DFT results

compound; system; theory; remark; result
α-cristobalite SiO2(101) slab terminated with NH2 at 4.9 groups/nm²; reaction N-H* + SiMe3(NMe2) → N-SiMe3* + HNMe2 (SiMe3(NMe2) = (dimethylamino)trimethylsilane), surface cell area 1.63 nm², p = 10 Pa; transition-state theory on rev-vdW-DF2//r2SCAN+rVV10; "this method missed its lab check on sticking probabilities; the slab has a lower form; the surface is metastable, as it has a lower form"; "common logarithm of the net per-site reaction rate in s⁻¹ at 150 °C, competition from other reactions ignored -11.3; common logarithm of the net per-site reaction rate in s⁻¹ at 250 °C, competition from other reactions ignored -9.7; common logarithm of the net per-site reaction rate in s⁻¹ at 350 °C, competition from other reactions ignored -8.5; common logarithm of the net per-site reaction rate in s⁻¹ at 450 °C, competition from other reactions ignored -7.7"
amorphous Al2O3 film surface with an areal OH density of 7.2/nm²; "reaction Mo(cht)(CO)3 → Mo(cht)(CO)2* + CO (Mo(cht)(CO)3 = tricarbonyl(cycloheptatriene)molybdenum) at a full inhibitor layer of ethanol (bound by EtOH + OH* → C2H5O* + H2O; 5.4 per nm²), less one molecule per cell,, surface cell area 1.11 nm², p = 10 Pa"; transition-state theory on rev-vdW-DF2//r2SCAN+rVV10; "not checked against measurements; a spectator ligand has slipped on or left its metal; from a constrained structure, not a true saddle; one patch of a glass that a learned potential made; the separated products may be too high; the slab has a lower form; with estimated vibrations"; "common logarithm of the net per-site reaction rate in s⁻¹ at 150 °C, competition from other reactions ignored -34.4; common logarithm of the net per-site reaction rate in s⁻¹ at 250 °C, competition from other reactions ignored -28.2; common logarithm of the net per-site reaction rate in s⁻¹ at 350 °C, competition from other reactions ignored -24.0"
bare W(110) slab; "reaction C4H12NSi* + H2 → C4H13NSi + H* at a full inhibitor layer of bis(dimethylamino)dimethylsilane (bound by SiMe2(NMe2)2 → SiC4H12N* + C2H6N*; 1.3 per nm²), surface cell area 1.48 nm², p = 10 Pa"; transition-state theory on r2SCAN+rVV10; "this method missed its lab check on layers' densities and losses; the adsorbed product is no minimum; the loss may only thin the layer; the products lie above the transition state; the saddle covers only an earlier part of the step; the saddle may be that of another motion"; "common logarithm of the net per-site reaction rate in s⁻¹ at 150 °C, competition from other reactions ignored -13.3; common logarithm of the net per-site reaction rate in s⁻¹ at 250 °C, competition from other reactions ignored -6.9; common logarithm of the net per-site reaction rate in s⁻¹ at 350 °C, competition from other reactions ignored -2.9; common logarithm of the net per-site reaction rate in s⁻¹ at 450 °C, competition from other reactions ignored -1.1"
bare Cu(111) slab; "reaction [C5H7O2]* + Zr(NMe2)4 → NMe2* + [C5H7O2]Zr(NMe2)3* (Zr(NMe2)4 = tetrakis(dimethylamido)zirconium) at a full inhibitor layer of acetylacetone (enol) (bound by Hacac → C5H7O2* + ½ H2; 2.7 per nm²), surface cell area 1.48 nm², p = 10 Pa"; transition-state theory on optB88-vdW//r2SCAN+rVV10; "not checked against measurements; a product has no bond to the surface, and might desorb; from a constrained structure, not a true saddle; the product can fall back, so it assumes a further step that takes 1 s; with estimated vibrations"; "common logarithm of the net per-site reaction rate in s⁻¹ at 150 °C, competition from other reactions ignored 0.1; common logarithm of the net per-site reaction rate in s⁻¹ at 250 °C, competition from other reactions ignored -1.1; common logarithm of the net per-site reaction rate in s⁻¹ at 350 °C, competition from other reactions ignored -2.4"
model native oxide of Mo: a-MoO3, 4.1 OH nm⁻²; "reaction Hf(NMe2)4 → Hf(NMe2)3* + NMe2* (Hf(NMe2)4 = tetrakis(dimethylamido)hafnium) at a full inhibitor layer of ethanol (bound by EtOH + OH* → C2H5O* + H2O; 3.4 per nm²), less one molecule per cell,, surface cell area 1.46 nm², p = 10 Pa"; transition-state theory on r2SCAN+rVV10; "not checked against measurements; a structure isn't fully relaxed; from a constrained structure, not a true saddle; one patch of a glass that a learned potential made; other bonds change too; the product can fall back, so it assumes a further step that takes 1 s; with estimated vibrations"; "common logarithm of the net per-site reaction rate in s⁻¹ at 150 °C, competition from other reactions ignored 2.5; common logarithm of the net per-site reaction rate in s⁻¹ at 250 °C, competition from other reactions ignored 2.1; common logarithm of the net per-site reaction rate in s⁻¹ at 350 °C, competition from other reactions ignored 1.8"
a-Si3N4 slab terminated by NH2 (4.3 nm⁻²) and NH (4.3 nm⁻²); "reaction N-H* + Ru(tmm)(CO)3 → N-Ru(CO)3(tmm·H)* (Ru(tmm)(CO)3 = tricarbonyl(trimethylenemethane)ruthenium) at a full inhibitor layer of butylamine (bound by BuNH2 → C4H11N*; 1.7 per nm²), surface cell area 1.16 nm², p = 10 Pa"; transition-state theory on HSE06-D3(BJ)//r2SCAN+rVV10; "not checked against measurements; a higher saddle may lie on the way; an unconfirmed saddle; its edge-sharing tetrahedra may be unusually reactive; one patch of a glass that a learned potential made; other bonds change too; the product can fall back, so it assumes a further step that takes 1 s; the slab has a lower form; with estimated vibrations"; "common logarithm of the net per-site reaction rate in s⁻¹ at 150 °C, competition from other reactions ignored -9.4; common logarithm of the net per-site reaction rate in s⁻¹ at 250 °C, competition from other reactions ignored -7.9; common logarithm of the net per-site reaction rate in s⁻¹ at 350 °C, competition from other reactions ignored -7.5"
amorphous HfO2 with 6.7 OH per nm²; "reaction O-H* + HfCl4 → O-HfCl3* + HCl at a full inhibitor layer of pyrrole (bound by pyrrole + OH* → C4H4N* + H2O; 3.3 per nm²), 1.19 nm² cell, gas at 10 Pa"; transition-state theory on HSE06-D3(BJ)//r2SCAN+rVV10; "not checked against measurements; from a constrained structure, not a true saddle; one patch of a glass that a learned potential made; the true top may be higher; with estimated vibrations"; "common logarithm of the net per-site reaction rate in s⁻¹ at 150 °C, competition from other reactions ignored -0.6; common logarithm of the net per-site reaction rate in s⁻¹ at 250 °C, competition from other reactions ignored -0.7; common logarithm of the net per-site reaction rate in s⁻¹ at 350 °C, competition from other reactions ignored -0.7"
bare Ru(0001) slab; "reaction Ru(EtCp)2 → C14H17Ru* + H* (by C-H scission; Ru(EtCp)2 = bis(ethylcyclopentadienyl)ruthenium) at a full inhibitor layer of thiophene (bound by thiophene → C4H4S*; 2.5 per nm²), surface cell area 1.57 nm², p = 10 Pa"; transition-state theory on optB88-vdW//r2SCAN+rVV10; "not checked against measurements; assumes that the H is carried off; with estimated vibrations"; "common logarithm of the net per-site reaction rate in s⁻¹ at 150 °C, competition from other reactions ignored 0.4; common logarithm of the net per-site reaction rate in s⁻¹ at 250 °C, competition from other reactions ignored -0.1; common logarithm of the net per-site reaction rate in s⁻¹ at 350 °C, competition from other reactions ignored -0.3"
bare Mo(110); "reaction Mo(cht)(CO)3 → Mo(cht)(CO)2* + CO* (Mo(cht)(CO)3 = tricarbonyl(cycloheptatriene)molybdenum) at a full inhibitor layer of butanal (bound by butanal → C4H7O* + ½ H2; 5.9 per nm²), 1.54 nm² cell, gas at 10 Pa"; transition-state theory on optB88-vdW//r2SCAN+rVV10; "not checked against measurements; from a constrained structure, not a true saddle; the final products' energy is unknown; with estimated vibrations"; "common logarithm of the net per-site reaction rate in s⁻¹ at 150 °C, competition from other reactions ignored -51.0; common logarithm of the net per-site reaction rate in s⁻¹ at 250 °C, competition from other reactions ignored -42.1; common logarithm of the net per-site reaction rate in s⁻¹ at 350 °C, competition from other reactions ignored -36.0"
TiN(111) covered by a complete O layer continuing the N sublattice, with H on one third of the O atoms; reaction O-H* + HfCp2Cl2 → O-Hf(C5H5)2Cl* + HCl (HfCp2Cl2 = dichlorobis(cyclopentadienyl)hafnium), surface cell area 0.93 nm², p = 10 Pa; transition-state theory on rev-vdW-DF2//r2SCAN+rVV10; "this method missed its lab check on sticking probabilities; a lower path may exist"; "common logarithm of the net per-site reaction rate in s⁻¹ at 150 °C, competition from other reactions ignored -9.5; common logarithm of the net per-site reaction rate in s⁻¹ at 250 °C, competition from other reactions ignored -8.2; common logarithm of the net per-site reaction rate in s⁻¹ at 350 °C, competition from other reactions ignored -7.3; common logarithm of the net per-site reaction rate in s⁻¹ at 450 °C, competition from other reactions ignored -6.7"
hydroxylated m-ZrO2(-111) with 4.5 × 10¹⁴ bridging OH/cm²; "reaction C4H12NOSi* + H2 → C4H13NOSi + H* at a full inhibitor layer of bis(dimethylamino)dimethylsilane (bound by SiMe2(NMe2)2 + H* → SiC4H12N* + C2H7N; 2.3 per nm²), surface cell area 1.33 nm², p = 10 Pa"; transition-state theory on HSE06-D3(BJ)//r2SCAN+rVV10; "r2SCAN+rVV10 missed its lab check on layers' densities and losses; a higher saddle may lie on the way; other bonds change too; with estimated vibrations"; "common logarithm of the net per-site reaction rate in s⁻¹ at 150 °C, competition from other reactions ignored -24.2; common logarithm of the net per-site reaction rate in s⁻¹ at 250 °C, competition from other reactions ignored -17.8; common logarithm of the net per-site reaction rate in s⁻¹ at 350 °C, competition from other reactions ignored -13.5; common logarithm of the net per-site reaction rate in s⁻¹ at 450 °C, competition from other reactions ignored -10.4"
amorphous Ta2O5 with 4.7 OH per nm²; "reaction [C4H9O3P]H* + Ru(EtCp)2 → [C4H9O3P]Ru(EtCp)* + EtCpH (Ru(EtCp)2 = bis(ethylcyclopentadienyl)ruthenium) at a full inhibitor layer of butylphosphonic acid (bound by BuPO3H2 + OH* → PC4H10O3* + H2O; 4.7 per nm²), less one molecule per cell,, 1.27 nm² cell, gas at 10 Pa"; transition-state theory on r2SCAN+rVV10; "not checked against measurements; from a constrained structure, not a true saddle; one patch of a glass that a learned potential made; the reference layer relaxed to a lower form; the separated products may be too high; the slab has a lower form; with estimated vibrations"; "common logarithm of the net per-site reaction rate in s⁻¹ at 150 °C, competition from other reactions ignored -17.2; common logarithm of the net per-site reaction rate in s⁻¹ at 250 °C, competition from other reactions ignored -13.1; common logarithm of the net per-site reaction rate in s⁻¹ at 350 °C, competition from other reactions ignored -10.3"
clean C54-TiSi2(001) surface; "reaction [C4H12NSi]* + Hf(NMe2)4 → NMe2* + [C4H12NSi]Hf(NMe2)3* (Hf(NMe2)4 = tetrakis(dimethylamido)hafnium) at a full inhibitor layer of bis(dimethylamino)dimethylsilane (bound by SiMe2(NMe2)2 → SiC4H12N* + C2H6N*; 1.3 per nm²), surface cell area 1.57 nm², p = 10 Pa"; transition-state theory on r2SCAN+rVV10; "not checked against measurements; from a constrained structure, not a true saddle; other bonds change too; the final products' energy is unknown; the slab has a lower form; with estimated vibrations"; "common logarithm of the net per-site reaction rate in s⁻¹ at 150 °C, competition from other reactions ignored -42.0; common logarithm of the net per-site reaction rate in s⁻¹ at 250 °C, competition from other reactions ignored -35.3; common logarithm of the net per-site reaction rate in s⁻¹ at 350 °C, competition from other reactions ignored -30.8"
H-passivated Si(100)-2×1 with each dimer atom bonded to one H; "reaction Mo(MeCp)(CO)2(NO) → Mo(CO)2(NO)* + MeCp* (opening one of the surface's Si-Si bonds; Mo(MeCp)(CO)2(NO) = dicarbonyl(methylcyclopentadienyl)(nitrosyl)molybdenum), surface cell area 1.18 nm², p = 10 Pa"; transition-state theory on optB88-vdW//r2SCAN+rVV10; "r2SCAN+rVV10 missed its lab check on sticking probabilities; a lower path may exist; the product can fall back, so it assumes a further step that takes 1 s; with estimated vibrations"; "common logarithm of the net per-site reaction rate in s⁻¹ at 150 °C, competition from other reactions ignored -32.4; common logarithm of the net per-site reaction rate in s⁻¹ at 250 °C, competition from other reactions ignored -28.9; common logarithm of the net per-site reaction rate in s⁻¹ at 350 °C, competition from other reactions ignored -26.5; common logarithm of the net per-site reaction rate in s⁻¹ at 450 °C, competition from other reactions ignored -24.8"
bare Co(0001); "reaction Ru(C6H6)(chd) → C12H13Ru* + H* (by C-H scission; Ru(C6H6)(chd) = (benzene)(1,3-cyclohexadiene)ruthenium), 0.84 nm² cell, gas at 10 Pa"; transition-state theory on r2SCAN+rVV10; "this method missed its lab check on sticking probabilities; a higher saddle may lie on the way; assumes that the H is carried off; crowded by its periodic images; the adsorbed molecule has a nearly broken bond"; "common logarithm of the net per-site reaction rate in s⁻¹ at 150 °C, competition from other reactions ignored -0.8; common logarithm of the net per-site reaction rate in s⁻¹ at 250 °C, competition from other reactions ignored 1.8; common logarithm of the net per-site reaction rate in s⁻¹ at 350 °C, competition from other reactions ignored 3.5; common logarithm of the net per-site reaction rate in s⁻¹ at 450 °C, competition from other reactions ignored 4.0"